Computed values

crystal  space group  case  functional  V/N [Å³ per atom]
Y3Ta12NbO36  P1  spin polarisation off  r2SCANh  12
PdCr2O6  Cmmm  -  r2SCAN  10
CaZnO2  Pnma  -  r2SCANh  12
Mg35Se  P-6m2  -  r2SCAN  22